With PBEsol, we obtain for planar-constrained hexagonal h-GaN with 12.5% of the cations replaced by Zn and 12.5% by Ti (zero stress, one Ga36Zn6Ti6N48 special quasirandom structure (SQS)) (remark: not checked against measurements) a unit-cell parameter a of 3.333 Å and a unit-cell edge c of 4.663 Å. With LAK on r2SCAN geometries, we obtain for an O atom (bonded to 1 Ga and 3 Zn; 3.57 Å from the defect) at an O vacancy (charge +2; the missing O was bonded to 1 Ga and 3 Zn; nearest metals Zn at 1.8 Å, Zn at 2.3 Å, Zn at 2.3 Å, Ga at 2.3 Å and Ga at 3.2 Å) in amorphous In-Ga-Zn oxide (In:Ga:Zn = 1:1:4) (remark: such values missed their lab check; a learned potential made the glass; includes a lasting rearrangement of the glass) a ¹⁷O quadrupole coupling constant (C_Q) of 1.02 MHz. With r2SCAN+rVV10, we obtain for the BF3/wurtzite ZnO(10-10) adsorption system, fluorinated surface with 11.9 fluorine atoms/nm² (molecular adsorption, coverage 0.75 nm⁻²) (remark: the surface is metastable, as it has a lower form) a slab deformation energy of 0.80 eV, an energy cost of distorting the adsorbate from its free geometry to its adsorbed geometry of 1.68 eV, an adsorbate-slab interaction energy, excluding deformation energies of -3.79 eV, a nonlocal vdW term of the adsorption energy of -0.30 eV, a change in zero-point energy upon adsorption of 0.04 eV and a highest harmonic vibrational frequency of the adsorbate of 1173 1/cm. Calculations on the band of the symmetric C-H stretch of CH2 bonded to C and N (the lower in wavenumber of 2 such; one mode per cell) at the reacting site after the step O-H* + Hf(NEtMe)4 → O-Hf(NEtMe)3* + HNEtMe on Si(100)-(2×1) surface made up of H–Si–Si–OH dimers with all OH groups on one side of the row (cell area 1.2 nm²) with rev-vdW-DF2 (remark: not checked against measurements; the product may have lower forms) yield an IR intensity per cell with the field normal to the surface of 10 km/mol. Calculations on C on N's site next to a vacancy of O in Si2N2O (Cmc21) (charge 0, spin 1/2, about C1 symmetry, nucleus: C with 3 Si at 1.81 to 1.84 Å, part of the defect and with the most spin) with r2SCAN on HSE06 geometries yield a spin density integrated over the atom's Voronoi cell of 0.770 electrons. Calculations on free-standing 2H-MoTe2 monolayer with an adsorbed O atom with HSE06 (remark: the same atoms are lower as another defect; not checked against measurements) yield an uncharged-defect formation energy (μ from O2 gas) of 0.34 eV. With r2SCAN, we obtain for the Ca adatom on Ca-terminated CrB-type CaSi(010) (ideal cut, lowest-energy termination) (remark: this method missed its lab check on pure metals' adatoms; uses lower magnetic states in which it wasn't relaxed) an activation energy for migration along [001] of 0.44 eV, a Q∥ (E_f + Em) for diffusion parallel to [001], stoichiometric crystal at 300 °C of 2.01 eV, an Em (⊥ [001]) of 0.64 eV and an Ea of diffusion ⊥ [001], formation energy included, stoichiometric crystal at 300 °C of 2.21 eV. Calculations on gaseous RhF4 (name: rhodium tetrafluoride) with ωB97M-V without VV10//ωB97X-D3(BJ) yield a dipole moment μ of 0.01 D. With ωB97M-V//ωB97X-D3(BJ), we obtain for gaseous RhMe(CO)4 (name: tetracarbonyl(methyl)rhodium) a Rh 4d character of the orbital vacated on vertical ionization of 57 %, a C 2p character of the orbital vacated on vertical ionization of 16 %, a C 2s character of the orbital vacated on vertical ionization of 12 %, an O 2p character of the orbital vacated on vertical ionization of 11 % and a √⟨r²⟩ of the orbital emptied upon vertical ionization of 1.6 Å. With HISS + transition-state theory with a kT/h prefactor, we obtain for an N dangling bond (backed by three Ga) near the interface of Al2O3 on GaN(0001) (1.1 Å into the GaN from interface 2, the N face, (000-1), of GaN against Al2O3, total charge +1, reaction: among the atoms of N-H + H on an anion, a step that breaks N-H, Al-O, Al-O, Al-O and O-H and forms N-H, Al-O, O-Al, Al-O and O-H) (remark: one path at one site in one model; a more direct path may be much lower; not checked against measurements) a decadic logarithm of the forward rate constant in 1/s, corrected for zero-point energy, at 125 °C of 0.0, a decadic logarithm of the forward rate constant in 1/s, corrected for zero-point energy, at 400 °C of 5.5, a log10 kr (s⁻¹, ZPE-corrected, T = 125 °C) of -3.4 and a log10 kr (s⁻¹, ZPE-corrected, T = 400 °C) of 3.5. With RPBE, we obtain for C14 Laves phase Mg2Cu3Si (remark: not checked against measurements) an a-axis Drude plasma energy squared of 19.2 eV² and a cc component of the squared intraband plasma frequency, (ħω_p,cc)² of 41.2 eV². Calculations on an O atom (bonded to 1 In and 3 Zn at 1.98 to 2.09 Å) in amorphous In-Ga-Zn-O (In:Ga:Zn = 1:3:6) (no defects, quench #1) with HSE06 on r2SCAN geometries (remark: such values missed their lab check; a learned potential made the glass; the sign means little, as η is near 1) yield a ¹⁷O quadrupole coupling constant (C_Q) of -2.01 MHz. With RPBE, we obtain for the Σ97 (940)[001] symmetric tilt grain boundary in fcc Cu (remark: the same calculation in r2SCAN missed its lab check) a grain boundary energy of 0.866 J/m². With PBEsol, we obtain for monoclinic (P21/c) Hf0.5Zr0.5O2 with Y on 6.25% and Sc on 6.25% of cation sites and compensating vacancies on 3.12% of O sites (zero stress, one Hf14Zr14Y2Sc2O62 special quasirandom structure (SQS)) a mean strain-clamped static permittivity, electronic plus ionic of 18.8, a lowest principal static dielectric constant at constant strain of 16.0, an intermediate principal static dielectric constant at constant strain of 19.2 and a largest principal static εr at constant strain of 21.1. Calculations on the dipolar dissociation (DD) channel e⁻ + TaO2Cl → O⁻ + [TaOCl]⁺ + e⁻ (gas phase) with ωB97M-V//ωB97X-D3(BJ) (remark: not checked against measurements) yield a thermochemical threshold at 0 K of 13.36 eV. With r2SCAN ΔSCF on HSE06 geometries, we obtain for a Si atom (bonded to 3 O at 1.62 to 1.67 Å and 1 Si at 2.52 Å; 1.4 Å from the defect's centre; 2.4 Å into the amorphous SiO2 from the Si0.75Ge0.25/SiO2 interface at the channel's upper face) at an O vacancy (charge 0; 2.2 Å into the amorphous SiO2 from the Si0.75Ge0.25/SiO2 interface at the channel's upper face) in a stack of HfO2/SiO2 bilayer on (001)-oriented Si0.75Ge0.25 epitaxially strained to the Si lattice (remark: atoms' shifts narrowly missed their lab check; one small model of the interface; the alloy is an ordered stand-in; the frozen core made Si's shifts 12% too large in test molecules; includes this model's interface dipole) a Si 2p core-level shift (CLS) from the mean binding energy inside the Si0.75Ge0.25 in the absence of the defect of 3.19 eV. Calculations on the gas-phase reaction MoOBr → MoO + Br with RPBE//PBE0-D3(BJ) (remark: not checked against measurements) yield a molar enthalpy of reaction at 298 K of 382.3 kJ/mol. Calculations on a Be substitutional (BeC) in diamond (carbon) (lowest-energy configuration for each charge state) with r2SCAN yield a principal value of the isotropic elastic dipole tensor, P, for q = -2 and EF = E_VBM (positive = expansive) of 11.5 eV. Calculations on the gas-phase reaction Mg(NH2)2 → Mg(NH2) + NH2 with a collision-limit estimate on r2SCAN-D4//PBE0-D3(BJ) (remark: not checked against measurements) yield a log10 of the upper-bound first-order rate constant (s⁻¹) in the high-pressure limit at 200 °C of -18.4, a log10 of the upper-bound first-order rate constant (s⁻¹) in the high-pressure limit at 300 °C of -12.2 and a log10 of the upper-bound first-order rate constant (s⁻¹) in the high-pressure limit at 400 °C of -7.8. Calculations on the SiH2F-GeH3 + HO2⁻ reaction in aqueous solution (Si–Ge bond oxidation, SiGe cluster model) (3 more waters included explicitly, 1 mol dm⁻³ etchant, oxidation proceeds stepwise) with PBE0-D3(BJ)/SMD//B3LYP-D4 (remark: this method missed its lab check; the change with temperature is unreliable; another path, with a much lower barrier, may be taken instead; ωB97M-V's barriers for Ge and SiGe are far above those from measured etch rates) yield a log10 k (Eyring, per bond, k in s⁻¹, 80 °C, 1 M etchant) of 8.3. With HSE06, we obtain for a F atom occupying an O lattice site (FO) in o-hafnia (Pca21, no. 29) (q = 0, S = 1/2, 3-fold coordinated O site with a mean Hf–O distance of 2.10 Å, approximate C1 symmetry) (remark: this charge is never the stable one; the electron may be partly the host's own) a total spin population on the F atoms of 0.01 electrons, a total spin population on the Hf atoms of 0.64 electrons and a total spin population on the O atoms of 0.35 electrons. Calculations on Ga in place of one Si atom 0.5 Å below the Si-terminated tetragonal MoSi2(112) surface with BEEF-vdW on rescaled rev-vdW-DF2 geometries (remark: the same calculation in rev-vdW-DF2 missed its lab check on pure metals) yield a formation energy of substitutional Ga at the Si site relative to GaH3(g) − 3/2 H2(g) and Si(s) of -1.35 eV and an energy of the impurity at this site relative to the same kind of site 4.4 Å deep (negative means more stable here) of -0.69 eV. With r2SCAN+rVV10, we obtain for tetragonal (P42/nmc) Hf0.5Zr0.5O2 with Al on 6.25% of the cation sites and Ta on 6.25% of the cation sites (clamped to the polar phase's (001) plane at +2% biaxial strain, in its own lowest orientation, one quasi-random Hf14Zr14Al2Ta2O64 cell) (remark: not checked against measurements; the tetragonal cell is distorted, and is tetragonal only on average) a shortest edge length of the pseudo-cubic unit cell of 5.013 Å, a bpc (apc ≤ bpc ≤ cpc) of 5.098 Å and a largest of the three pseudocubic cell lengths of 5.357 Å. With transition-state theory on rev-vdW-DF2//r2SCAN+rVV10, we obtain for the reaction O-H* + Mo(NtBu)2(NMe2)2 → O-Mo(NtBu)2(NMe2)* + HNMe2 (Mo(NtBu)2(NMe2)2 = bis(tert-butylimido)bis(dimethylamido)molybdenum) at a full inhibitor layer of acetylacetone (enol) (bound by Hacac + OH* → C5H7O2* + H2O; 3.6 per nm²) on amorphous Al2O3 surface with an OH density of 7.2 nm⁻² (1.11 nm² supercell, gas pressure 10 Pa) (remark: not checked against measurements; a surface atom is drawn up, over an unknown barrier; an unconfirmed saddle; one patch of a glass that a learned potential made; the slab has a lower form; with estimated vibrations) a log10 of the backward rate constant (s⁻¹) at 250 °C of 10.2 and a log10 of the reaction probability at 250 °C of -18.6. Calculations on a Ga atom occupying a Be lattice site (GaBe) in wurtzite beryllium oxide (P63mc, no. 186) (+1 charge state, 1 × 10²⁰ defects per cm³, excluding phonon scattering by free carriers) with r2SCAN + T-matrix and Boltzmann transport (remark: this method missed its lab check on dopants that give free carriers) yield an average phonon-defect scattering rate at 3 THz due to the mass difference only of 3.8 ns⁻¹, an average phonon-defect scattering rate at 4 THz due to the mass difference only of 22 ns⁻¹, an average phonon-defect scattering rate at 6 THz due to the mass difference only of 390 ns⁻¹, an average phonon-defect scattering rate at 8 THz due to the mass difference only of 100 ns⁻¹, an average phonon-defect scattering rate at 12 THz due to the mass difference only of 51 ns⁻¹ and an average phonon-defect scattering rate at 16 THz due to the mass difference only of 64 ns⁻¹. Calculations on the gas-phase reaction Ru(CO)4(PH3) → Ru(CO)4 + PH3 with PBE0-D3(BJ) (remark: this method missed its lab check) yield a bond dissociation enthalpy, ΔH_298 of 131.3 kJ/mol and a ΔrS(298 K, 1 bar) of 146 J/(mol K). With PBEsol, we obtain for wurtzite-type AlN with zinc substituted on 16.7% and zirconium on 16.7% of the cation sites ((0001) layer biaxially strained by -1%, one Al32Zn8Zr8N48 quasirandom cell, no configurational averaging) (remark: not checked against measurements) a longitudinal wave velocity along the c axis at constant electric displacement of 8.31 km/s. Calculations on a Zn atom (bonded to 4 O; 3.17 Å from the defect) (the higher in coupling of 2 such) at an O vacancy holding two H (charge +2; as one H on metal and a hydroxyl; the missing O was bonded to 3 In and 1 Zn; nearest metals Zn at 1.9 Å, In at 2.2 Å, In at 2.2 Å, In at 2.7 Å and Zn at 3.3 Å) in amorphous indium zinc oxide with an atomic In:Zn ratio of 1:1 with HSE06 on r2SCAN geometries (remark: such values missed their lab check; a learned potential made the glass; the structure isn't a minimum in HSE06) yield a ⁶⁷Zn quadrupole coupling C_Q (eQV_zz/h) of -14.1 MHz. With r2SCAN, we obtain for the Σ5 (210) twin boundary in B20 CoSi (remark: not checked against measurements; r2SCAN probably overstates its magnetism) a separation work of 3.14 J/m². Calculations on interstitial H in wurtzite AlN (P63mc) (charge +1, no free-carrier scattering, 1e20 defects/cm³) with r2SCAN + T-matrix and Boltzmann transport (remark: this method missed its lab check on dopants that give free carriers; the defect's scattering is probably a little low; rough, as an atom is too loosely held to be harmonic) yield an average inverse relaxation time for phonon-defect scattering at 2 THz of 7.0 ns⁻¹, an average inverse relaxation time for phonon-defect scattering at 3 THz of 170 ns⁻¹, an average inverse relaxation time for phonon-defect scattering at 4 THz of 310 ns⁻¹, an average inverse relaxation time for phonon-defect scattering at 6 THz of 67 ns⁻¹, an average inverse relaxation time for phonon-defect scattering at 8 THz of 100 ns⁻¹ and an average inverse relaxation time for phonon-defect scattering at 12 THz of 150 ns⁻¹. Calculations on the gas-phase dissociative ionization e⁻ + Ru(MeCp)2 → Ru(MeCp) + MeCp⁺ + 2 e⁻ with r2SCAN-D4//ωB97X-D3(BJ) (remark: not checked against measurements; a ground state's spin is unsure) yield a thermochemical threshold at 0 K of 13.64 eV. With r2SCAN, we obtain for Si-site-doped SiGe (F-43m) with 2.2×10²⁰ Bi atoms per cm³ (0.926% of that sublattice) (ordered alloy, neutral dopants in a periodic supercell, undoped r2SCAN lattice parameters, without SOC) (remark: the same calculation in HSE06 missed its lab check) a calculated Eg(doped) − Eg(undoped), taken between host-like band edges of -0.017 eV.